{"compound": "3C-SiC", "system": "interstitial silicon (Siᵢ), 3C polytype, charge 0, C2v symmetry, local vibrational mode: the highest of 4, mainly a stretch of C-Si", "method": "r2SCAN", "remark": "may lie within the host's longitudinal optical band", "fraction of the mode's kinetic energy on a C atom 1.77 Å from the defect's Si atom": 0.34, "kinetic energy fraction of the mode localized on a C atom near the defect": 0.33, "fraction of the mode's kinetic energy localized on the defect's Si atom": 0.11, "fractional contribution to the mode kinetic energy from one Si neighbor 2.11 Å from the defect's Si": 0.11}
{"compound": "InP", "system": "interstitial phosphorus (Pᵢ), charge +1, Cs symmetry, local vibrational mode: the 2nd highest of 7 found about its light atoms", "method": "r2SCAN", "kinetic-energy fraction of the mode carried by the higher-contributing of 2 P atoms 2.23 Å from the defect's P": 0.31, "fraction of the mode's kinetic energy on a P atom 2.23 Å from the defect P (smaller fraction of 2 such atoms)": 0.30, "fraction of the mode's kinetic energy localized on the defect's P atom": 0.29, "normalized kinetic energy distribution (KED) weight in the mode for a neighboring In atom 2.44 Å away from the defect's P": 0.03, "tilt of the defect P atom's oscillation direction away from ⟨111⟩ [deg]": 16}
{"compound": "GaN", "system": "defect pair of boron replacing gallium and calcium replacing gallium (B_Ga–Ca_Ga), charge 0, Cs symmetry, local vibrational mode: the 9th highest of 9, in a phonon gap", "method": "r2SCAN", "fractional contribution to the mode's kinetic energy from the larger contributor of 2 nitrogen atoms 1.54 Å from the defect's boron": 0.29, "mode kinetic energy fraction on N at 1.54 Å from the defect B atom (lower value of 2 such neighbors)": 0.28, "fraction of the mode's kinetic energy localized on the defect's B atom": 0.19, "normalized kinetic energy distribution (KED) weight in the mode for a neighboring N atom 1.44 Å away from the defect's B": 0.06}
{"compound": "ZnO", "system": "defect pair of lithium replacing zinc and the lithium interstitial (Li_Zn–Liᵢ), charge 0, Cs symmetry, local vibrational mode: the highest of 8, shared by the defect's Li and Li", "method": "r2SCAN", "remark": "the structure may be metastable in r2SCAN", "proportion of the vibrational mode's kinetic energy carried by the defect Li with the larger separation from its closest O": 0.39, "proportion of the vibrational mode's kinetic energy carried by the defect Li with the smaller separation from its closest O": 0.34, "normalized kinetic energy distribution (KED) weight in the mode for a neighboring O atom 1.81 Å away from the defect's Li": 0.12, "normalized kinetic energy distribution (KED) weight in the mode for a neighboring O atom 1.82 Å away from the defect's Li": 0.09, "inclination of the vibrational motion to the crystallographic c direction for the defect lithium whose closest oxygen is farther away [deg]": 78}